DFT results

1. GaN, Cd_{Ga}-F_{N} associate, defect charge +1, Cs point symmetry: HSE06 at r2SCAN's lattice mean distance from F to 3 Ga neighbours (for the defect's F) 2.141 Å